Simulation summary

Formula	Space group	Theory	Result
CsFeF3	C2/c	r2SCAN+U	mean Bader effective charge QB of Cs 0.92 e; mean Bader effective charge QB of Fe 1.58 e; mean Bader effective charge QB of F -0.83 e
Ti6Mn5Ru	Immm	r2SCAN	mean Bader effective charge QB of Ti 1.15 e; mean Bader effective charge QB of Mn -1.00 e; mean Bader effective charge QB of Ru -1.90 e
GdZnAsO	P4/nmm	r2SCAN	mean Bader effective charge QB of Gd 2.05 e; mean Bader effective charge QB of Zn 0.51 e; mean Bader effective charge QB of As -1.20 e; mean Bader effective charge QB of O -1.37 e
Ca3Cu3Al8	C2/m	r2SCAN	mean Bader effective charge QB of Ca 1.30 e; mean Bader effective charge QB of Cu -1.71 e; mean Bader effective charge QB of Al 0.15 e
Ti7Al6	R-3m	r2SCAN	mean Bader effective charge QB of Ti 0.72 e; mean Bader effective charge QB of Al -0.84 e
Ba4CaCu3O9	Pm-3n	r2SCAN	mean Bader effective charge QB of Ba 1.54 e; mean Bader effective charge QB of Ca 1.54 e; mean Bader effective charge QB of Cu 1.06 e; mean Bader effective charge QB of O -1.21 e
YPdIn3	Pnma	r2SCAN	mean Bader effective charge QB of Y 1.59 e; mean Bader effective charge QB of Pd -1.06 e; mean Bader effective charge QB of In -0.18 e
Mo2As3	C2/m	r2SCAN	mean Bader effective charge QB of Mo 0.70 e; mean Bader effective charge QB of As -0.47 e